Within r²SCAN on r²SCAN+rVV10 geometries, a C atom (bonded to O and Mo; one of 6 alike) of intact adsorbed Mo(CO)6 on hydroxylated (1̄11) surface of monoclinic HfO₂ (2.3 terminal OH/nm², 2.3 bridging OH/nm², 2.3 H₂O/nm²) (coverage = 0.76/nm2) is found to have a Bader charge of C (ground state) of 0.94 e and a range of the initial-state C 1s shifts over the like atoms (highest less lowest) of 0.25 eV.